Simulation summary

* BaCaCd<sub>4</sub>As<sub>4</sub> in Cmmm: SCAN optical reflectivity at a wavelength of 589 nm 43.41 %, index of refraction at 589 nm 4.274, extinction coefficient κ (λ = 589 nm) 1.548, index of refraction at 193 nm 0.921, extinction coefficient κ (λ = 193 nm) 2.092
* Y<sub>3</sub>In<sub>2</sub>N<sub>5</sub> in Immm: LDA effective mass of electrons 0.13 m_e